Si2CGe (P3m1) by PBEsol → lattice constant a 3.419 Å, lattice constant c 5.959 Å
ordered Zr0.75Ti0.25O2 (I-42m) by PBEsol → volume 10.9 Å³/atom
Li8SbAsV2O12 (C2) by PET-OMat-S (machine-learned potential) (remark: not the ground state) → transverse speed of sound in a polycrystal 3.476 km/s, elastic Debye temperature 546.6 K
Al2GaInSe6 (R3) by LDA → calculated gap between filled and empty levels 0.165 eV